r2SCAN on r2SCAN+rVV10 geometries run on clean α-Al2O3(0001), surface Al atom (bonded to H and 3 O; 0.6 Å above the adsorbate-free surface's top heavy atom) beside the adsorbed product of the step H2 → H* + H* (H2 dissociates at a bond to H), at a coverage of 0.73/nm² (remark: the product may have lower forms) finished: ground-state QTAIM charge of Al = 2.41 e, Bader charge of Al with the core hole (hole charge included) = 2.74 e
r2SCAN on r2SCAN+rVV10 geometries run on bare Al(111) slab, surface Al atom (bonded to 8 Al, and to C of the adsorbate; level with the adsorbate-free surface's top heavy atom; one of 2 alike) beside the adsorbed product of the step Co(C5H5)(CO)* → Co(C5H5)* + CO* (earlier: CoCp(CO)2 dissociates at its bond to CO), at a coverage of 0.91/nm² (remark: the product may have lower forms) finished: ground-state QTAIM charge of Al = 0.55 e, Bader charge of Al with the core hole (hole charge included) = -0.91 e, range of initial-state Al 2p3/2 core-level shifts among like atoms (max − min) = 0.31 eV